With r2SCAN ΔSCF, we obtain for a Ga atom (neighbours O at 1.81, 1.85 and 1.88 Å; H at 1.60 Å; nearest metal Ga at 2.90 Å; 1.6 Å from the defect) at an O vacancy holding one H (charge +1; as H on metal; the missing O was bonded to 1 In, 2 Ga and 1 Zn; nearest metals Ga at 1.8 Å, Zn at 2.1 Å, In at 2.3 Å, Ga at 2.3 Å and Ga at 3.4 Å) in InGaZnO4 with an amorphous structure (remark: not checked against measurements; a learned potential made the glass; without the cell's charged background, about 0.2 eV higher per unit of positive charge) a Ga 2p core-level shift (CLS) from the mean Ga binding energy in the pristine film of -0.16 eV.